| compound | symmetry | case | method | result |
|---|---|---|---|---|
| PtAg$_{2}$Cu$_{3}$ | P4mm, no. 99 | - | PET-OMat-S (machine-learned potential) | lowest optical phonon frequency at Γ (imaginary shown as negative) 68.60 cm⁻¹ |
| InGaAsSb | Pmm2 | -3% biaxial strain in the (001) plane | DFT-PBEsol | lowest optical phonon frequency at Γ (imaginary shown as negative) 39.08 cm⁻¹ |
| Fe$_{2}$CoNi | P3m1, no. 156 | - | MACE-MPA-0 (machine-learned potential) | lowest optical phonon frequency at Γ (imaginary shown as negative) 67.78 cm⁻¹ |
| ordered Si$_{0.5}$Sn$_{0.5}$ | Imm2, no. 44 | - | DFT-r2SCAN | lowest optical phonon frequency at Γ (imaginary shown as negative) 71.81 cm⁻¹ |
| BaAuInAs2 | P3m1 | +3% uniaxial strain along [0001] | MACE-MPA-0 (machine-learned potential) | lowest optical phonon frequency at Γ (imaginary shown as negative) 42.72 cm⁻¹ |
| ScTaCl$_{8}$ | P2, no. 3 | +2% biaxial strain in the (001) plane, other dimensions held | PBE+D3(BJ) | lowest optical phonon frequency at Γ (imaginary shown as negative) 38.30 cm⁻¹; ε$_{∞}$ (isotropic average) 3.383 |
| WTeSe | - | isolated sheet, +2.25% biaxial strain in its plane | PET-OMat-S (machine-learned potential) | lowest optical phonon frequency at Γ (imaginary shown as negative) 74.59 cm⁻¹ |
| ScCu$_{3}$Al$_{2}$O$_{6}$ | C2/m, no. 12 | - | DFT-PBEsol | lowest optical phonon frequency at Γ (imaginary shown as negative) 70.67 cm⁻¹ |
| MoSiC2 | P3m1 | +3% biaxial strain in the (10-10) plane, other dimensions held | DFT-r2SCAN | lowest optical phonon frequency at Γ (imaginary shown as negative) 169.4 cm⁻¹ |
| GaAlSb2 | P-4m2 | at 4 GPa | PBEsol+D3(BJ) | lowest optical phonon frequency at Γ (imaginary shown as negative) 39.23 cm⁻¹ |
| TiB$_{2}$ | P6/mmm, no. 191 | on the lattice of HfB2 | DFT-PBEsol | lowest optical phonon frequency at Γ (imaginary shown as negative) 365.8 cm⁻¹ |
| YAlSi$_{2}$O$_{7}$ | C2, no. 5 | - | MACE-MPA-0 (machine-learned potential) | lowest optical phonon frequency at Γ (imaginary shown as negative) 110.6 cm⁻¹ |